Simulation summary

ordered Mg1.5Cd0.5Cu3Ga in P3m1, No. 156 was studied in SevenNet-l3i5 (machine-learned potential), where its polycrystalline transverse sound velocity equals 2.011 km/s and its Debye temperature from elastic wave velocities equals 273.6 K. Within SevenNet-0 (machine-learned potential), La3YTe4O4 in C2 is found to have a polycrystalline transverse sound velocity of 2.130 km/s and a Debye temperature from elastic wave velocities of 249.5 K. Within PBEsol, TaNb2Si6 in C222, No. 21 is found to have a polycrystalline transverse sound velocity of 4.653 km/s and a Debye temperature from elastic wave velocities of 628.7 K. ordered Hf0.25Zr0.75Si2 in Cm, No. 8 was studied in r²SCAN, where its polycrystalline transverse sound velocity equals 4.197 km/s and its Debye temperature from elastic wave velocities equals 540.5 K. Within PET-MAD-S 1.6 (machine-learned potential), ordered Ta0.8Nb0.2W in Cmmm, No. 65 is found to have a polycrystalline transverse sound velocity of 2.043 km/s and a Debye temperature from elastic wave velocities of 265.6 K. Ta2NbW13 in Amm2, No. 38 was studied in MACE-MPA-0 (machine-learned potential), where its polycrystalline transverse sound velocity equals 2.751 km/s and its Debye temperature from elastic wave velocities equals 361.3 K. Within MACE-MPA-0 (machine-learned potential), Fe4AsP3Se4 in P1, No. 1 is found to have a polycrystalline transverse sound velocity of 3.960 km/s and a Debye temperature from elastic wave velocities of 531.3 K. Hg6ZnCd5Se4Te8 in Fmm2, No. 42 was studied in Stillinger-Weber (force field), where its polycrystalline transverse sound velocity equals 1.650 km/s and its Debye temperature from elastic wave velocities equals 174.7 K. In5SnSb2AsTe in P1 was studied in PET-OMat-S (machine-learned potential), where its polycrystalline transverse sound velocity equals 1.799 km/s and its Debye temperature from elastic wave velocities equals 181.7 K. Hf4Zr4CN in C2/m, No. 12 was studied in PET-OMAD-S (machine-learned potential), where its polycrystalline transverse sound velocity equals 2.245 km/s and its Debye temperature from elastic wave velocities equals 283.1 K. Within PET-OMat-S (machine-learned potential), Sr4Ni8GaSiGe2 in Pm, No. 6 is found to have a polycrystalline transverse sound velocity of 2.110 km/s and a Debye temperature from elastic wave velocities of 262.4 K. Within PET-OMat-S (machine-learned potential), Cs4CrSe2S2 in C2, No. 5 is found to have a polycrystalline transverse sound velocity of 1.210 km/s and a Debye temperature from elastic wave velocities of 117.5 K. Co3Pt4Cu in P4/mmm, No. 123 was studied in PBEsol, where its polycrystalline transverse sound velocity equals 2.616 km/s and its Debye temperature from elastic wave velocities equals 369.7 K. Within PBEsol, PtAg3HgCu3 in Pmmm is found to have a polycrystalline transverse sound velocity of 1.882 km/s and a Debye temperature from elastic wave velocities of 256.2 K. Within PET-OMAD-S (machine-learned potential), Pd5PtB4 in C2, No. 5 is found to have a polycrystalline transverse sound velocity of 2.608 km/s and a Debye temperature from elastic wave velocities of 384.3 K. Within PET-OMAD-S (machine-learned potential), HfTa5Ag2 in P-4m2 is found to have a polycrystalline transverse sound velocity of 1.915 km/s and a Debye temperature from elastic wave velocities of 245.8 K. Within MACE-MPA-0 (machine-learned potential), Ni5Cu2Au2 in Immm, No. 71 is found to have a polycrystalline transverse sound velocity of 2.233 km/s and a Debye temperature from elastic wave velocities of 319.4 K. YTiCu5Pd in Pmm2, No. 25 was studied in SevenNet-l3i5 (machine-learned potential), where its polycrystalline transverse sound velocity equals 2.015 km/s and its Debye temperature from elastic wave velocities equals 274.0 K. Fe2Ir3 in R-3m was studied in PBEsol, where its polycrystalline transverse sound velocity equals 3.196 km/s and its Debye temperature from elastic wave velocities equals 448.3 K. Within PET-OMat-S (machine-learned potential), ZnIn2Se2S2 in Cmm2, No. 35 is found to have a polycrystalline transverse sound velocity of 2.086 km/s and a Debye temperature from elastic wave velocities of 231.8 K. Within r²SCAN, TiRh2Fe in C2/m, No. 12 (remark: doubtful: it relaxed to a cell whose proportions differ from the given one's by over 8%) is found to have a polycrystalline transverse sound velocity of 2.857 km/s and a Debye temperature from elastic wave velocities of 397.3 K. ordered Zn0.5Cd0.5GeN2 in Pc, No. 7 was studied in SevenNet-0 (machine-learned potential), where its polycrystalline transverse sound velocity equals 3.341 km/s and its Debye temperature from elastic wave velocities equals 476.6 K. Sr2FeCoN4 in Cmc21, No. 36 was studied in PET-OMat-S (machine-learned potential), where its polycrystalline transverse sound velocity equals 2.513 km/s and its Debye temperature from elastic wave velocities equals 347.2 K. V3Cr2W3 in Fmmm, No. 69 was studied in MACE-MPA-0 (machine-learned potential), where its polycrystalline transverse sound velocity equals 2.886 km/s and its Debye temperature from elastic wave velocities equals 398.6 K.